Task: estimate the rev-vdW-DF2//r2SCAN+rVV10 result for the reaction Cl* + H* → HCl(g) (recombinative desorption) at the two atoms of one dimer (Si-Cl and Si-H) on Si(001) 2×1 surface, H-terminated away from the reaction site, with one Sb atom immediately beneath the site (2.36 nm² cell) (remark: not checked against measurements).
Answer: energy of reaction to the separated products 1.94 eV, reaction energy to the adsorbed products, before desorption 1.82 eV and desorption energy of the gas-phase product 0.12 eV

Task: estimate the r2SCAN result for a substitutional N impurity neighboring a substitutional Si impurity in α-germanium (net spin 0 μB at charge +1 and 1 μB at charge 0) (remark: other motions may carry the capture; the carrier moves to other atoms on the way, and a lower barrier may exist; one charge would lose its carrier to a band; the carrier changes its orbital on the way; from an extrapolated curve; such barriers missed their lab check, and real ones can be far lower).
Answer: non-radiative electron-capture barrier by Marcus theory, starting from charge state +1 0.12 eV